According to HSE06 hybrid DFT, tetragonal Sc4Mn4PbSi3 [I4mm, no. 107] (FM ordering) has a net moment of 1.29 μB per atom.

According to PET-OMat-S (machine-learned potential), hexagonal Nb2RuCu3 [P6_3/mmc, no. 194] has a volume of 14.3 Å³ per atom.

According to r2SCAN+rVV10, C18H8B2N4O4 [P-1] (at 2 GPa) has a calculated band gap of 0.43 eV.

According to HSE06 hybrid DFT, GaAl3BP5 [R3m] has a calculated band gap of 1.85 eV.

According to HSE06 hybrid DFT, cubic RhCu7 [Fm-3m, no. 225] has a lowest optical phonon at the zone centre (negative if imaginary) of 101.8 cm⁻¹.

At the PBEsol+DMFT level, WNb2S4Se2 [P3m1] shows a calculated band gap of 0.00 eV.

According to SevenNet-0 (machine-learned potential), KCaNb2O6 [Cmmm] has an energy of formation of -2.62 eV per atom.

According to r2SCAN meta-GGA, trigonal HfWNbC3 [P3m1, no. 156] has a density of states within about 0.2 eV of the Fermi level of 0.339 states/eV per atom.

At the PBEsol+SOC level, tetragonal Co5CuAl4 [P4/mmm, no. 123] (same cell size and shape as Ir5CuAl4) shows a density of states within about 0.2 eV of the Fermi level of 0.838 states/eV per atom, a largest spin moment on one atom of 0.752 μB and a largest orbital moment on one atom, in size of 0.050 μB.

According to r2SCAN meta-GGA, tetragonal Ru8Sn [I4/mmm, no. 139] (remark: doubtful: it includes the strain energy of another functional's geometry) has an energy of formation of 0.09 eV per atom.

At the HSE06 hybrid DFT level, tetragonal Zr4HfC4 [I4/m, no. 87] (remark: doubtful: it includes the strain energy of another functional's geometry) shows an energy of formation of -0.96 eV per atom.

At the r2SCAN meta-GGA level, hexagonal Sc3YN2 [P6_3/mmc, no. 194] (biaxial ε_∥ = -1.2%, (0001) plane) shows a strain normal to the (0001) plane of 0.432 %.